Simulation summary

Formula, Space group, Functional, Stiffness matrix element C44 [GPa], Stiffness matrix element C55 [GPa], Stiffness matrix element C66 [GPa], Stiffness matrix element C15 [GPa], Stiffness matrix element C25 [GPa], Stiffness matrix element C35 [GPa]
MnMg4Se5, Cm, r2SCAN+rVV10 and HSE06, 21.6, 17.6, 12.0, 2.6, 5.8, -8.5